Simulation summary

| formula | space group | method | result |
|---|---|---|---|
| Ni-Rh-Zn compound Ni2RhZn | Cmmm | r²SCAN | ⟨V_Bader⟩(Ni) 11.1 Å^3; ⟨V_Bader⟩(Rh) 14.7 Å^3; ⟨V_Bader⟩(Zn) 10.8 Å^3 |
| A15 Cr | - | r²SCAN | ⟨V_Bader⟩(Cr) 11.5 Å^3 |